DFT results

* parallel bilayer of H-MoTe2 with its upper layer shifted 5/12 of the cell's long diagonal from AbA AbA stacking, under a vertical pressure of 8 GPa, sites lettered from the bottom, anions in capitals, AbA BcB is at 1/3: r2SCAN+rVV10 (remark: not checked against measurements) generalized stacking fault energy (enthalpy) relative to AbA BcB 46.51 meV per unit cell, interlayer separation measured between the facing planes of atoms 2.977 Å, potential step (top vacuum minus bottom vacuum) -92.4 mV
* Rh^h-stacked bilayer MoS2 (AbA AbA), 4 GPa out-of-plane compression, bottom-to-top site notation, anions capitalized: DFT-LDA (remark: not checked against measurements) generalized stacking fault energy (enthalpy) relative to AbA BcB 213.56 meV per unit cell, interlayer separation measured between the facing planes of atoms 3.252 Å
* Rh^h-stacked bilayer WS2 (AbA AbA), 1 GPa out-of-plane compression, bottom-to-top site notation, anions capitalized: optB86b-vdW (remark: not checked against measurements; sensitive to the choice of valence shells) generalized stacking fault energy (enthalpy) relative to AbA BcB 96.89 meV per unit cell, interlayer separation measured between the facing planes of atoms 3.517 Å
* Rh^h-stacked bilayer WSe2 (AbA AbA), 8 GPa out-of-plane compression, bottom-to-top site notation, anions capitalized: rev-vdW-DF2 (remark: not checked against measurements; sensitive to the choice of valence shells) generalized stacking fault energy (enthalpy) relative to AbA BcB 345.92 meV per unit cell, interlayer separation measured between the facing planes of atoms 3.248 Å